PET-OMat-S (machine-learned potential) predicts that Sr₃Ag₂Cu₂P₄ [P3̄m1, trigonal] has a lowest optical phonon at the zone centre (negative if imaginary) of 36.32 cm⁻¹.
LDA+SOC gives NiAu [P4/nmm, tetragonal] (under 6 GPa) a density of states within about 0.2 eV of the Fermi level of 1.117 states/eV per atom, a largest spin moment on one atom of 0.397 μB and a largest orbital moment on one atom, in size of 0.041 μB.
PBEsol0 predicts that Pb₃SnO₆ [R3̄, rhombohedral] has a computed band gap of 2.53 eV.
r2SCAN meta-GGA predicts that MgCd₂Se₂Te [Imm2, orthorhombic] (in the unit cell of MgZn₂Se₂Te) has a mean distance to the nearest neighbour of 2.501 Å and a mean distance from the Cd site to its 4 nearest neighbours of 2.580 Å.
PET-OMAD-S (machine-learned potential) gives ordered Cu₂Al₀.₅Ga₀.₅S₃ [Cm, monoclinic] (+1.2% biaxial strain parallel to (001)) an energy relative to the unstrained cell of 2.385 meV/atom and a mean in-plane stress, positive in tension of 1.744 GPa.
PBEsol+U predicts that Ca₂TiO₄ [I4/mmm, tetragonal] has a computed smallest direct gap of 2.714 eV.
DFT (PBEsol) predicts that zirconium disilicide (ZrSi₂) [Cmmm, orthorhombic] has a density of states within about 0.2 eV of the Fermi level of 0.318 states/eV per atom, a Drude plasma energy (mean over directions) of 3.608 eV, a resistivity times mean free path, ρλ (mean over directions) of 21.83 10⁻¹⁶ Ω m² and an energy relative to the Cmcm structure of 101.9 meV/atom.
HSE06 hybrid DFT gives SrYSi₄ [I4̄m2, tetragonal] a volume of 21.1 Å³ per atom.
DFT (PBEsol) gives zinc-blende calcium monoselenide a computed band gap of 3.13 eV. Experimentally, CaSe (phase not stated) has a band gap of 3.85 eV (2 K, indirect, X-Γ).
EAM (force field) gives Cu₄Pt [C2/m, monoclinic] a shear modulus (Hill average) of 55.96 GPa, a Young's modulus (Hill average) of 149.8 GPa, a Poisson's ratio (Hill average) of 0.339, a longitudinal speed of sound in a polycrystal of 4.245 km/s, a transverse speed of sound in a polycrystal of 2.097 km/s and an elastic Debye temperature of 308.5 K.
SevenNet-0 (machine-learned potential) predicts that Na2HgSiS3Se [Cm] has a shear modulus (Hill average) of 10.08 GPa, a Young's modulus (Hill average) of 26.64 GPa, a Poisson's ratio (Hill average) of 0.321, a longitudinal speed of sound in a polycrystal of 3.157 km/s, a transverse speed of sound in a polycrystal of 1.620 km/s and an elastic Debye temperature of 186.5 K.
PBE0 predicts that ScBiO₃ [Cc, monoclinic] (-3% biaxial strain parallel to (001)) has a computed smallest direct gap of 4.823 eV, an energy relative to the unstrained cell of 13.53 meV/atom and a mean in-plane stress, positive in tension of -5.492 GPa.